| compound | symmetry | theory | result |
|---|---|---|---|
| CoF2 | P42/mnm, tetragonal | r2SCAN+U | hole mass (in the ab plane) 8.7 m_e; hole mass (along c) 7.7 m_e |
| Ba2UO3N | Immm, orthorhombic | r2SCAN | computed band gap 1.39 eV |